Task: estimate the MVS result for ordered Ba0.5Sr0.5Al2S2Se2 [C222] (at 4 GPa).
Answer: theoretical lowest direct bandgap 4.109 eV

Task: estimate the r2SCAN meta-GGA result for CaAg3Zn2 [P6/mmm].
Answer: bulk resistivity × MFP, c direction 8.196 10⁻¹⁶ Ω m²

Q: What does r2SCAN meta-GGA give for CdPb2SnTe4 [P2/m]?
A: The mass density is 7.396 g/cm^3, the average nearest-neighbor distance is 3.144 Å, the cell length a is 7.779 Å, the lattice constant b is 4.511 Å, the length of lattice vector c is 7.842 Å and the angle β between the conventional lattice vectors a and c is 109.4 degrees.

Q: What does PET-OMat-S (machine-learned potential) give for CoIr7 [Fm-3m]?
A: The longitudinal acoustic velocity (polycrystalline average) is 5.153 km/s, the vt (polycrystal) is 3.042 km/s and the Debye temperature derived from elastic moduli is 414.9 K.

Task: estimate the DFT (PBEsol) result for B5N3Sb2 [Imm2].
Answer: Debye temperature derived from elastic moduli 502.3 K

Task: estimate the r2SCAN+rVV10 result for Pt2Si2SO5 [Cm].
Answer: ΔEf -1.42 eV/atom

Task: estimate the AM05 result for BaSrBi2S5 [Cm].
Answer: atomic volume 29.5 Å³ per atom

Q: What does DFT (PBEsol) give for YAlO3 (yttrium orthoaluminate) [Pmc2_1]?
A: The G_Hill is 79.85 GPa, the Young's modulus (Voigt–Reuss–Hill average) is 201.1 GPa, the Poisson's ratio νH in the Hill approximation is 0.259, the longitudinal acoustic velocity (polycrystalline average) is 6.999 km/s and the vt (polycrystal) is 3.989 km/s.
In the lab, YAlO3 (perovskite structure, Pnma) shows a longitudinal speed of sound of 8.12 km/s (polycrystal) and a transverse speed of sound of 4.57 km/s (polycrystal).